Within DFT-r2SCAN, SrAlBi2 intermetallic in P4/mmm is found to have an E_f of -0.29 eV atom⁻¹.
the molybdenum tungsten oxide MoWO6 in P4mm (-3% isotropic strain within the (001) plane) was studied in vdW-DF, where its V/N equals 15.4 Å^3/atom.
the tantalum vanadium tungsten nitride Ta2VWN4 in P3m1 (-3.6% isotropic strain within the (0001) plane) was studied in r2SCAN+rVV10, where its electronic DOS in a window of about ±0.2 eV centered on the Fermi energy equals 0.220 states/eV per atom.
Mo2Al3 intermetallic in I4/mmm (+2.4% (001) biaxial strain, out-of-plane dimension fixed) was studied in OFR2, where its electronic DOS in a window of about ±0.2 eV centered on the Fermi energy equals 0.504 states/eV per atom, its total energy per atom referenced to zero strain equals 15.88 meV atom⁻¹ and its mean in-plane stress σ∥ (positive = tensile) equals 7.055 GPa.
the strontium manganese iron oxide Sr3MnFeO7 in Cmcm was studied in SevenNet-l3i5 (machine-learned potential) (remark: not the ground state), where its B0 equals 116 GPa.
Within DFT-r2SCAN, Cu2Ni3Sn2 intermetallic in C2/m is found to have an E_f of 0.12 eV atom⁻¹.
the beryllium cadmium selenide Be4CdSe5 in P3m1 was studied in DFT-PBEsol, where its electron band mass equals 0.36 m_0.
Within DFT-r2SCAN, MoRh2Pt in Pmm2 (+0.75% uniaxial strain along [010]) is found to have an a-axis lattice constant of 2.749 Å, a b of 4.406 Å, a c-axis lattice parameter of 4.805 Å, a density of 14.17 g/cm3, an average nearest-neighbour interatomic distance of 2.694 Å and a shortest center-to-vertex distance in the Mo coordination polyhedron of 2.682 Å.
the vanadium gallium carbide V3GaC in Pm-3m (at the lattice parameters of Ti3GaC) was studied in LDA (VWN), where its electronic DOS in a window of about ±0.2 eV centered on the Fermi energy equals 1.557 states/eV per atom, its spin polarisation near the Fermi level equals 2.84 % and its largest atomic spin magnetic moment equals 0.294 μ_B.
ZrIr7 intermetallic in Fm-3m was studied in PET-OMat-S (machine-learned potential), where its E_f equals -0.36 eV atom⁻¹.
the lanthanum lutetium tantalum oxide LaLu2TaO7 in Cmcm (+0.75% isotropic strain within the (001) plane) was studied in DFT-r2SCAN, where its V/N equals 13.5 Å^3/atom.
Ru2CoAl4 intermetallic in R-3m was studied in MACE-MPA-0 (machine-learned potential), where its E_f equals -0.51 eV atom⁻¹.